In5GaP4As2 (P3m1) / PBEsol / bulk modulus 64 GPa
Ge4C (C2/m, #12) / PBEsol / volume 17.9 Å³ per atom
Nb6NiAu (Pm-3, #200) / SevenNet-l3i5 (machine-learned potential) (remark: without LO-TO splitting) / highest zone-center phonon 241 cm⁻¹
CaLiBi (I4/mmm) / HSE06 / lowest optical phonon at the zone centre (negative if imaginary) 49.71 cm⁻¹
Al4SeS3Cl4 (P1, #1) / HSE06+D3 / density 2.265 g/cm³ / mean distance to the nearest neighbour 2.166 Å / lattice constant a 7.277 Å / lattice constant b 7.524 Å / lattice constant c 7.365 Å / mean distance from S to its 3 nearest neighbours 2.297 Å
ordered In1.5Ga1.5As2Bi (P3m1, #156) / HSE06 (remark: doubtful) / calculated band gap 0.31 eV
ZrTi2Ru3 (P4/mmm, #123) / r2SCAN / density of states within about 0.2 eV of the Fermi level 0.245 states/eV per atom / Drude plasma energy (mean over directions) 4.504 eV / Drude plasma energy (in the basal plane) 4.564 eV / Drude plasma energy (along c) 4.380 eV / resistivity times mean free path, ρλ (mean over directions) 17.42 10⁻¹⁶ Ω m² / resistivity times mean free path, ρλ (in the basal plane) 17.22 10⁻¹⁶ Ω m²
Zr2Ge (P4/nmm, #129) / r2SCAN / resistivity from phonons at 300 K (in the basal plane) 35.48 μΩ cm / resistivity from phonons at 300 K (along c) 58.09 μΩ cm / electron-phonon coupling constant λ 0.507 / electrons' mean free path at 300 K 4.267 nm
Ti2Co3Cu (R-3m, #166) / SevenNet-l3i5 (machine-learned potential) / elastic constant C44 43.96 GPa / Poisson's ratio (Hill average) 0.365 / longitudinal speed of sound in a polycrystal 5.961 km/s / transverse speed of sound in a polycrystal 2.751 km/s / elastic Debye temperature 395.7 K
ordered Cs0.5Rb0.5MgP (P4mm, #99) / HSE06 / calculated band gap 2.25 eV
cubic Laves phase NbCr2, +2.4% [110] uniaxial strain / AM05 / density of states within about 0.2 eV of the Fermi level 1.163 states/eV per atom
dihafnium sulfide (P63/mmc, #194), uniaxial ε_[11-20] = +2.4%, ε_⊥ = 0 / HSE06 / calculated band gap 0.00 eV
HfSnPt2Se8 (P2/m, #10), +2.4% [100] uniaxial strain / rVV10 / calculated band gap 0.00 eV
Ba2SrAl2AsP3 (Cm) / r2SCAN / electron effective mass 0.36 electron masses
TiAuIn2 (P4/mmm, #123) / r2SCAN / density of states within about 0.2 eV of the Fermi level 0.534 states/eV per atom / mean Fermi velocity 4.504 10⁵ m/s
Cs2SiH6 (Fm-3m, #225) / HSE06 / calculated band gap 3.42 eV
BeMg3Te4 (Cm, #8) / WC (remark: doubtful: it includes the strain energy of another functional's geometry) / formation energy -0.67 eV per atom
ordered Hg0.5Cd0.5Se (R3m, #160) / HISS+SOC / calculated smallest direct gap 0.692 eV
ZrTa2Ru (P4mm, #99) / HSE06 / lowest optical phonon at the zone centre (negative if imaginary) 120.2 cm⁻¹
SnSbO2I (I4mm, #107) / B3PW91 / calculated band gap 2.45 eV
CoPtCu (Imm2, #44) / PBEsol / bulk modulus 224 GPa
Zr4SeS (P-6m2) / PET-MAD-S 1.6 (machine-learned potential) / bulk modulus 105 GPa
SrMgZn2Al2 (P-3m1) / PBEsol / lowest optical phonon at the zone centre (negative if imaginary) 68.25 cm⁻¹ / resistivity from phonons at 300 K (in the basal plane) 17.84 μΩ cm / resistivity from phonons at 300 K (along c) 26.82 μΩ cm / electron-phonon coupling constant λ 0.454 / electrons' mean free path at 300 K 8.371 nm
B2 NiAl (Pm-3m), +1% uniaxial strain along [110] / mBEEF / density of states within about 0.2 eV of the Fermi level 0.396 states/eV per atom / mean Fermi velocity 7.315 10⁵ m/s / energy relative to the unstrained cell 1.129 meV/atom / uniaxial stress, positive in tension 2.999 GPa
monteponite (cadmium monoxide), +2.4% (001) biaxial strain / HISS / lowest optical phonon at the zone centre (negative if imaginary) 187.9 cm⁻¹
Li2CdGeSe2Te2 (Fmm2, #42) / LDA (remark: doubtful) / electron effective mass 0.23 electron masses
ordered Si0.5Ge0.25Sn0.25 (P3m1, #156), at a pressure of 0.5 GPa / HSE06 (remark: doubtful) / calculated smallest direct gap 0.318 eV
Mg5PdAl (P4/mmm, #123) / HISS / bulk modulus 53 GPa
SnZrCl6 (R-3), +0.8% uniaxial strain along [0001] / HSE06 (remark: without LO-TO splitting) / highest zone-center phonon 326 cm⁻¹
TaNbSi3C5 (P3m1, #156), at a pressure of 4.5 GPa / PBEsol / volume 11.6 Å³ per atom
Mg4Rh3Ni (R-3m, #166) / PBEsol / bulk modulus 120 GPa
B19 TiPd (Pmma, #51) / r2SCAN+rVV10 / density of states within about 0.2 eV of the Fermi level 1.034 states/eV per atom / mean Fermi velocity 3.337 10⁵ m/s